Computed values

Crystal & Symmetry & Method & net magnetic moment μ [μB per atom] \\
\hline
CMn₂ & No. 58 & r2SCAN & 1.77 \\